First-principles data

Within r²SCAN, BaRuPF (space group P4/nmm) (+1% uniaxial strain along [100]) is found to have a c of 9.331 angstrom, a crystallographic density D$_{x}$ of 6.118 g cm⁻³, a nearest-neighbor distance averaged over all atoms of 2.469 angstrom, a shortest F–X distance (X in the first shell) of 2.609 angstrom, a longest F–X distance (X = first-shell neighbor) of 2.896 angstrom and an avg. transverse strain ε$_{T}$ of -0.324 %.